Simulation summary

Formula, Symmetry, Case, Theory, Remark, Result
NH2 on an a-Al2O3 slab with a surface density of 7.2 F per nm², -, "not dissociated, surface concentration 0.90E14 cm-2", rev-vdW-DF2//r2SCAN+rVV10, "not checked against measurements; one small patch, and a learned potential made the glass; the surface is metastable, as it has a lower form", "energy of adsorption, negative when adsorption is favorable -1.43 eV"
H transfer from adsorbed Hacac to the Mo(321) surface to form adsorbed acetylacetonate, -, "Hacac: acetylacetone (enol), acac: acetylacetonate", non-spin-polarized r2SCAN+rVV10//rev-vdW-DF2 in VASP, the same calculation in rev-vdW-DF2 missed its lab check; these minima needn't be the lowest, "activation barrier of the forward step, referenced to the local minimum just before the saddle point 0.553 eV; intrinsic reverse barrier from the local minimum adjoining the transition state on the product side 1.669 eV"
[RuF3(OH)3]²⁻ dissolved in water, -, "octahedral, spin multiplicity 3", B3LYP-D4/C-PCM with 12 explicit outer waters, -, mean length of the Ru–F bonds 2.006 angstrom; average Ru–OH bond length 1.945 angstrom; n_HB donated to outer-shell waters 1; number of H-bonds accepted from outer-shell waters 8
an extra Zn atom in amorphous Ti42C17N41, -, "relaxed from the largest voids, mean over sites", PBEsol on r2SCAN geometries, the same calculation in r2SCAN missed its lab check; a learned potential made the glass; single hops understate the barrier to diffusion, smallest single-jump activation barrier 0.80 eV; saddle-point energy of the lowest-barrier hop relative to bulk Zn 1.09 eV
Sc-doped polar orthorhombic HfO2 (Pca2₁) with Sc on 12.5% of cation sites and charge-compensating vacancies on 3.12% of O sites, -, "(111) layer strained biaxially by -2%, random alloy modelled by a single Hf28Sc4O62 SQS, no domain walls, long axis as 1 and polarization direction as 3, fluorite taken as the nonpolar reference", DFT (LDA), not checked against measurements, piezoelectric stress constant e33 -0.89 C/m²; piezoelectric stress constant e31 0.23 C/m²; piezoelectric stress constant e32 -1.24 C/m²; piezoelectric stress constant e15 0.27 C/m²; piezoelectric stress constant e24 0.72 C/m²
B- and P-doped silica glass with B:P:Si = 3:2:14 (simulated as Si28B6P4O75), -, "reaction P=O + HF → P(F)-OH of one molecule with one P=O bond, at one 1.45 Å bond picked as typical, with the attacked P bonded to O at 1.45, O at 1.57, O at 1.57 and O at 1.58 Å, and the double bond's O to P at 1.45 Å, the 2nd of 2 such", rev-vdW-DF2 on r2SCAN+rVV10 geometries, the same calculation in r2SCAN+rVV10 missed its lab check on reaction energies; the glass is a bond-switching model, E(product) − E(empty glass) − E(free molecule) -0.27 eV
gas-phase reaction GaMe(OH)2 → GaMe(OH) + OH, -, -, ωB97M(2)//PBE0-D3(BJ), not checked against measurements, bond dissociation enthalpy at 298 K 443.2 kJ mol⁻¹
clean monoclinic WO3(001), -, "ordered monolayer of the carboxylic acid C12H24O2 (R-COOH → RCOO* + H*, R = undecyl, H* on a surface anion)", r2SCAN+rVV10 on rev-vdW-DF2 geometries, "not checked against measurements; a small difference, which magnifies errors; at one density or more, protons moved, so the layer isn't quite the equation's product", grafting energy per additional molecule between grafting densities of 1.84 and 3.69 nm⁻² (negative = favourable) -2.4 eV
the reaction AlHI* → AlH* + I* on Al/Ir-terminated IrAl(110), -, -, RPBE//rev-vdW-DF2, this method puts whole depositions too far uphill; a bond is so stretched that an adsorbate may be little more than its pieces, reaction energy with each species adsorbed separately 0.48 eV
wurtzite zinc oxide, -, "oxygen-site vacancy paired with a zinc-site vacancy (VO–VZn), charge +1, spin 1/2, about C1 symmetry, nucleus: Zn with 4 O at 1.93 to 2.00 Å, 2.0 Å from the atom with the most spin, the higher in isotropic coupling's size of 2 such", hybrid DFT (HSE06), -, ⁶⁷Zn quadrupolar coupling constant C_Q 15.3 MHz; asymmetry parameter η 0.16; Voronoi spin population of the atom 0.009 electrons; s-projected spin magnetization within the atom's PAW sphere -0.005 electrons; atomic p spin population ρ_p (PAW sphere) -0.006 electrons; d-projected spin magnetization within the atom's PAW sphere 0.019 electrons
Si-terminated bare CoSi2(111) surface (outermost trilayer Si-Co-Si), -, "C atom (in C4F5; bonded to 2 C, and to Co of the surface) of reacted hexafluorobutadiene (split into C4F5 (on Co and Si) and F (on Si)), coverage 0.91 × 10¹⁴ cm⁻²", r2SCAN on r2SCAN+rVV10 geometries, other products may be lower, "Bader charge on C in the ground state 0.02 e; final-state partial charge on C from Bader analysis, including the charge of the core hole -1.16 e; adsorbate Bader electron gain in the core-hole state (overstates charge transfer) 0.80"
gaseous MoOClI, -, name: chloroiodooxomolybdenum, ωB97M-V without VV10//ωB97X-D3(BJ), -, permanent dipole moment 0.19 D
"amorphous mixed oxide of indium, gallium and zinc in the atomic proportions 3:1:1", -, "In atom (bonded to 4 O and 1 H; to 5 O without the defect; 1.77 Å from the defect) at an O vacancy holding one H (charge -1; as H on metal; the missing O was bonded to 3 In; nearest metals In at 1.8 Å, In at 1.9 Å, In at 2.1 Å, Ga at 3.5 Å and In at 3.7 Å)", DFT (r2SCAN), "such values missed their lab check, which had only other elements; a learned potential made the glass; it may ionize in a larger cell; metals trap two of the electrons, and in HSE06 such forms are almost never as stable as charge +1", indium-115 quadrupolar coupling C_Q 73 MHz; electric field gradient asymmetry parameter 0.39
"GaAs(110), with one OH on each top Ga and one H on each top As", -, "etch step *Ga + *OH + HF(g) + H2O(g) → *Ga-F + H2O(g) + H2O(g) (HF turning OH into H2O, with H2O as the proton's relay), A = 1.35 nm² per surface cell", RPBE//r2SCAN+rVV10, "not checked against measurements; a better way to the gas may need less; the surface is metastable, as it has a lower form", largest cumulative energy rise from any state to a later one on the reaction and desorption pathway 0.60 eV
clean Ru(0001) surface, -, "surface Ru atom (bonded to H and 9 Ru, and to Si of the adsorbate; 0.1 Å above the adsorbate-free surface's top heavy atom; one of 2 alike) beside reacted SiH3 (split into SiH (on Ru) and 2 × H (on Ru)), coverage 0.99 × 10¹⁴ cm⁻²", RPBE ΔSCF on r2SCAN+rVV10 geometries, "its lab check passed, but had no case like this; other products may be lower", Ru 3d5/2 core-electron binding energy (CEBE) from E_F on a scale anchored to one measured line 279.64 eV; Ru 3d5/2 binding energy shift relative to the substrate peak -0.36 eV
H3O⁺-mediated hydrolytic rupture of the Nb–N bond of the oxidized niobium nitride surface model NbO(OH)2-NHNbO(OH)2 in aqueous acid, -, "3 additional explicit water molecules, 1 M etchant, hydrolysis", LC-ωPBE-D3(BJ)/SMD//B3LYP-D4, "this method missed its lab check; includes the metal's uptake of water; the metal may hold too few waters; forms with a further bridge, which can be much lower, were left out", "reactant-complex free energy at 25 °C, referenced to the free reactants -66.2 kJ mol⁻¹; ΔG(separated reactants → product complex) at 25 °C -107.2 kJ mol⁻¹"
C, Fd-3m, "Zr on C's site, neutral, 1e20 defects/cm³", HSE06 (partly with r2SCAN force constants) + T-matrix and Boltzmann transport, "the same calculation in r2SCAN missed its lab check; from a small supercell, whose images affect the defect strongly", reduction in lattice thermal conductivity at 300 K 82 %; added lattice thermal resistivity Δ(1/κ_L) at 300 K 1.8 m K/kW
gaseous SnH2Et2, -, name: diethyldihydridotin, ωB97X-D3(BJ), -, q_Hirshfeld(Sn) 0.40 e; Hirshfeld charge per terminal H on the central Sn atom -0.10 e; Hirshfeld charge per ethyl ligand -0.10 e
polar orthorhombic (Pca21) HfO2 with Sc on 3.12% of the cation sites and Ta on 3.12% of the cation sites, -, "stress-free, one quasi-random Hf30ScTaO64 cell", r2SCAN+rVV10, -, mean BEC of Sc 4.03 e; mean BEC of Hf 5.21 e; mean BEC of Ta 6.21 e; mean BEC of O -2.60 e
"amorphous mixed oxide of indium, gallium and zinc in the atomic proportions 4:1:1", -, "In atom (bonded to 5 O; to 6 O without the defect; 2.54 Å from the defect) at an O vacancy (charge +2; the missing O was bonded to 4 In; nearest metals In at 2.3 Å, In at 2.3 Å, In at 2.5 Å, In at 2.6 Å and Ga at 3.7 Å)", LAK on r2SCAN geometries, "such values missed their lab check, which had only other elements; a learned potential made the glass", indium-115 quadrupolar coupling C_Q 105 MHz
Cu substituting for Al at the Σ3 (111)[1-10] symmetric tilt grain boundary in CsCl-type RuAl, -, solute coverage 6.49 atoms/nm², DFT (r2SCAN), -, "shortest Cu–Ru interatomic distance 2.64 angstrom; shortest Cu–Al interatomic distance 3.08 angstrom; Bader charge on the copper solute 0.09 e; grain boundary expansion relative to the clean boundary, measured along the boundary normal -0.03 angstrom"
NiSi, Pnma, "free-standing 0.77 nm thick (100) film, 12 atomic layers, both faces Si-terminated and cut 0.87 Å above the next Ni layer", PBEsol on rescaled r2SCAN geometries, -, N(E_F) 0.478 states/(eV atom)
the gas-phase dissociative ionization e⁻ + GeH(OH) → Ge(OH)⁺ + H + 2 e⁻, -, -, r2SCAN-D4//ωB97X-D3(BJ), not checked against measurements, thermodynamic threshold energy at 0 K 9.77 eV
CHCHCHC on the Si-terminated (10-12) surface of NbSi2, -, -, optB88-vdW//rev-vdW-DF2, the same calculation in rev-vdW-DF2 missed its lab check, reaction energy of formation from gaseous CH4 and gaseous H2 3.68 eV
gas-phase dissociation TeH(NMe2) → Te(NMe2) + H, -, -, CCSD(T)//ωB97X-D3(BJ), not checked against measurements, bond dissociation energy at 0 K 2.55 eV
P21/c monoclinic HfO2 with 12.5% Y and 6.25% Ge cation-site substitution and 3.12% compensating O-site vacancies, -, "stress-free, Hf26Y4Ge2O62 SQS supercell, one configuration", HSE06 on r2SCAN+rVV10 geometries, not checked against measurements, calculated band gap (counting any defect levels) 5.31 eV
appearance of Cl⁺ from gaseous GeCl2Br2 under electron impact (co-products: GeClBr2 + 2 e⁻), -, -, r2SCAN-D4//ωB97X-D3(BJ), not checked against measurements, thermodynamic threshold energy at 0 K 16.62 eV
SrTiO3 in the amorphous state, -, "reaction Ti-O + H2O → Ti-OH + H-O of one molecule with one Ti-O bond, for one 1.8 Å Ti–O bond chosen for a low-energy transition state, attacked Ti bonded to 5 O, leaving O bonded to 1 Ti and 3 Sr at 94°, 105° and 156° to that bond", PBE0-D3(BJ) on r2SCAN+rVV10 geometries, the same calculation in r2SCAN+rVV10 missed its lab check on reaction energies; a learned potential made the glass; other bonds change too; the search is unsure in glasses with a metal; the molecule splits at another bond first; the attacked bond doesn't fully break, E(product) − E(empty glass) − E(free molecule) -0.90 eV
rock salt AlN with Si on 12.5% of the cation sites and compensating vacancies on 4.17% of the cation sites, -, "stress-free, one quasi-random Al40Si6N48 cell", r2SCAN+rVV10, -, cell volume normalised by the number of cation sites 16.16 Å3
"initially bare GaN(10-10), after adsorbing 12.2 F per nm²", -, "reaction 1/2 F2(g) → F(surface), 0.99 nm² cell", rev-vdW-DF2//r2SCAN+rVV10, "not checked against measurements; a rebuilt layer, which a real surface needn't reach", "average reaction energy from zero to this coverage -3.11 eV; coverage-averaged reaction energy, 6.1 nm⁻² → this coverage -3.09 eV"
SiH4(ads) → SiH3(ads) + H(ads) on Si-terminated Mo3Si(110), -, -, RPBE//rev-vdW-DF2, the top lies below the separated reactants or products, activation energy (E_a) relative to the adsorbed reactant state 0.20 eV; energy of the activated complex relative to the reactant in the gas phase -0.63 eV
CH3CH2CH2N(CH3)CH3* on Al-terminated θ-CuAl2(001), -, -, r2SCAN+rVV10//rev-vdW-DF2, the same calculation in rev-vdW-DF2 missed its lab check on binding energies, "ΔG_ads (harmonic approximation, 200 °C, 10 Pa) 0.27 eV; ΔG_ads (harmonic approximation, 300 °C, 10 Pa) 0.54 eV; ΔG_ads (harmonic approximation, 400 °C, 10 Pa) 0.81 eV"